Simulation summary

At the DFT-r2SCAN level, Ti2CrMn5B2 (space group P4/mbm, no. 127) shows an electrons per atom (filled shells, B 2p) of 2.8 and a band centre from the Fermi level (filled shells, B 2p) of -3.87 eV. At the DFT-r2SCAN level, Hf4ZnC2P (space group P-6m2, no. 187) shows an electrons per atom (filled shells, Hf 5d) of 3.0, an electrons per atom (filled shells, Zn 3d) of 9.9, a band centre from the Fermi level (filled shells, Zn 3d) of -6.90 eV, an electrons per atom (filled shells, C 2p) of 3.4, a band centre from the Fermi level (filled shells, C 2p) of -3.38 eV and an electrons per atom (filled shells, P 3p) of 3.8.